{"formula": "a free-standing (111) film of 5 cation layers cut from polar orthorhombic (Pca21) ZrO2", "case": "polar axis c, at -3% biaxial strain, with 1 × (OH⁻ added on the positive face and H⁺ added on the negative face) per 43 Å² cell", "xc": "r2SCAN+rVV10", "remark": "not checked against measurements", "mean cation Bader charge in cation layer 1 (counted from the polarization's positive face) [e]": 2.65, "mean cation Bader charge in cation layer 2 (counted from the polarization's positive face) [e]": 2.67, "mean cation Bader charge in cation layer 3 (counted from the polarization's positive face) [e]": 2.68, "mean cation Bader charge in cation layer 4 (counted from the polarization's positive face) [e]": 2.68, "mean cation Bader charge in cation layer 5 (counted from the polarization's positive face) [e]": 2.65}
{"formula": "antipolar Pbca HfO2 (010) slab in vacuum (8 cation layers)", "case": "indexed on a 10.0 × 5.2 × 5.0 Å cell, bare", "xc": "r2SCAN+rVV10", "remark": "not checked against measurements", "mean cation Bader charge in cation layer 1 (counted from the surface, mean of both faces) [e]": 2.57, "mean cation Bader charge in cation layer 2 (counted from the surface, mean of both faces) [e]": 2.65, "mean cation Bader charge in cation layer 3 (counted from the surface, mean of both faces) [e]": 2.66, "mean cation Bader charge in cation layer 4 (counted from the surface, mean of both faces) [e]": 2.66}